Simulation summary

PBEsol run on ZrHfN₂(010) surface [C2/m], 4.8 Å thick film finished: work function = 3.47 eV
PBE run on NiFe₂Co₃(110) surface [Pmm2], 8.1 Å thick film finished: work function = 4.70 eV
PBE run on Co₂Fe₃(0001) surface [R3̄m], 8.2 Å thick film finished: work function = 4.33 eV
r²SCAN run on NiCoGe₂(010) surface [Pmn2₁], 5.3 Å thick film finished: work function = 4.75 eV